Q: What does PBEsol give for a (0 0 1) slab of B20 GaPd (7.3 Å slab)?
A: The surface energy per unit area is 1.30 J m⁻².

Q: What does LDA give for the (11-20) surface of YCu2As2 (P-3m1) (8.1 Å film) (remark: doubtful: it includes the strain energy of another functional's geometry)?
A: The surface energy per unit area is 1.09 J m⁻².

Task: estimate the r2SCAN result for a (1 0 0) slab of tantalum diboride (I41/amd, No. 141) (4.8 Å slab).
Answer: surface energy per unit area 2.77 J m⁻²

Q: What does PET-MAD-S 1.6 (machine-learned potential) give for the (110) surface of LaYAuZn (P4mm) (10.2 Å film)?
A: The surface energy per unit area is 0.94 J m⁻².

Task: estimate the r2SCAN result for the (100) surface of HfZrSn2S8 (I-4m2) (8.3 Å film).
Answer: surface energy per unit area 0.31 J m⁻²

Task: estimate the r2SCAN+D3(BJ)-ATM result for a (0 0 1) slab of Ti6CN2 (P42/mnm, No. 136) (18.2 Å slab).
Answer: surface energy per unit area 3.17 J m⁻²

Q: What does SevenNet-l3i5 (machine-learned potential) give for a (1 1 0) slab of CrCs2F6 (Fm-3m, No. 225) (6.3 Å slab)?
A: The surface energy per unit area is 0.15 J m⁻².

Q: What does HSE06 give for a (1 0 1) slab of Rh4TiHf5 (P4/mmm, No. 123) (9.6 Å slab) (remark: doubtful: it includes the strain energy of another functional's geometry)?
A: The surface energy per unit area is 2.32 J m⁻².

Task: estimate the r2SCAN result for a (10-10) slab of δ-Al3Pd2 (10.9 Å slab).
Answer: surface energy per unit area 1.94 J m⁻²

Q: What does r2SCAN give for a (1 1 0) slab of Pb2SeTe (I41/amd, No. 141) (8.9 Å slab)?
A: The surface energy per unit area is 0.25 J m⁻².

Q: What does LDA give for the (311) surface of L12 Ni3Fe (Pm-3m) (6.3 Å film) (remark: doubtful: it includes the strain energy of another functional's geometry)?
A: The surface energy per unit area is 3.40 J m⁻².

Task: estimate the MACE-MPA-0 (machine-learned potential) result for a (1 0 0) slab of NiY5Se4 (I4/m, No. 87) (8.9 Å slab).
Answer: surface energy per unit area 0.85 J m⁻²

Q: What does r2SCAN+SOC give for the (010) surface of Sc4BBrCl4 (C2/m) (3.6 Å film) (remark: doubtful: it includes the strain energy of another functional's geometry)?
A: The surface energy per unit area is 0.78 J m⁻².

Q: What does r2SCAN give for the (110) surface of Zr3In2Al (P4/mmm) (8.7 Å film)?
A: The surface energy per unit area is 1.42 J m⁻².

Task: estimate the r2SCAN+SOC result for a (0 1 0) slab of AlIn2P3 (Cmc21, No. 36) (10.5 Å slab) (remark: doubtful: it includes the strain energy of another functional's geometry).
Answer: surface energy per unit area 0.66 J m⁻²

Task: estimate the PBEsol result for a (1 0 0) slab of InCuPd2 (I4/mmm, No. 139) (4.1 Å slab).
Answer: surface energy per unit area 1.55 J m⁻²

Q: What does optB88-vdW give for a (1 0 0) slab of RhIr2Fe (I-4m2, No. 119) (3.8 Å slab) (remark: doubtful: it includes the strain energy of another functional's geometry)?
A: The surface energy per unit area is 2.88 J m⁻².

Q: What does PBEsol give for the (010) surface of NbNiGe (Pnma) (5.6 Å film)?
A: The surface energy per unit area is 2.56 J m⁻².

Q: What does HSE06 give for a (1 1 0) slab of FeWV2 (Fm-3m, No. 225) (4.2 Å slab) (remark: doubtful: it includes the strain energy of another functional's geometry)?
A: The surface energy per unit area is 3.17 J m⁻².

Task: estimate the PET-OMat-S (machine-learned potential) result for a (1 0 0) slab of SnCdPbTe3 (Imm2, No. 44) (4.4 Å slab).
Answer: surface energy per unit area 0.13 J m⁻²

Q: What does PBEsol give for the (001) surface of Ca5Au2 (C2/c) (7.6 Å film)?
A: The surface energy per unit area is 0.68 J m⁻².

Q: What does PET-OMat-S (machine-learned potential) give for a (1 0 0) slab of SnPb3Se4 (I4/mmm, No. 139) (12.1 Å slab)?
A: The surface energy per unit area is 0.11 J m⁻².

Q: What does PET-OMat-S (machine-learned potential) give for a (1 0 0) slab of InAuPd3 (Cmcm, No. 63) (4.6 Å slab)?
A: The surface energy per unit area is 1.08 J m⁻².

Q: What does HSE12 give for a (10-10) slab of Cu2AuY3Mg3 (P-62m, No. 189) (6.4 Å slab) (remark: doubtful: it includes the strain energy of another functional's geometry)?
A: The surface energy per unit area is 1.24 J m⁻².

Q: What does r2SCAN+SOC give for a (10-10) slab of La2Mg6Ge3 (P-62m, No. 189) (14.2 Å slab) (remark: doubtful: it includes the strain energy of another functional's geometry)?
A: The surface energy per unit area is 1.01 J m⁻².

Q: What does PET-OMat-S (machine-learned potential) give for a (11-20) slab of Ni2Ru5 (R-3m, No. 166) (4.0 Å slab)?
A: The surface energy per unit area is 2.55 J m⁻².

Q: What does HSE12 give for a (0 0 1) slab of CuMn2As2O8 (P-1, No. 2) (12.3 Å slab) (remark: doubtful: it includes the strain energy of another functional's geometry)?
A: The surface energy per unit area is 0.35 J m⁻².

Q: What does HSE06 give for a (0 1 0) slab of Zr2Ni2Ge3 (Cmcm, No. 63) (8.5 Å slab) (remark: doubtful: it includes the strain energy of another functional's geometry)?
A: The surface energy per unit area is 0.99 J m⁻².

Q: What does PBEsol give for a (1 1 0) slab of NiRh3 (Pmmm, No. 47) (6.5 Å slab)?
A: The surface energy per unit area is 2.35 J m⁻².

Task: estimate the PBEsol result for a (1 0 0) slab of MoTiNb2C4 (I-4m2, No. 119) (6.6 Å slab).
Answer: surface energy per unit area 1.67 J m⁻²

Q: What does HSE06 give for a (10-11) slab of α-titanium (P63/mmc, No. 194) (15.4 Å slab) (remark: doubtful: it includes the strain energy of another functional's geometry)?
A: The surface energy per unit area is 2.20 J m⁻².
In experiments on Ti (P63/mmc), the mean surface energy is 1.7 J/m².

Q: What does MACE-MPA-0 (machine-learned potential) give for the (100) surface of Sc3PdGe3 (C2/m) (9.5 Å film)?
A: The surface energy per unit area is 1.30 J m⁻².